* an O vacancy with added NH near the interface of SiO2 on Si(001) (model 2), 0.2 Å into the amorphous SiO2 from interface 1: r²SCAN (remark: one site in one model; shallow levels aren't counted) charge state stable for all Fermi levels in the Si band gap 0.00 e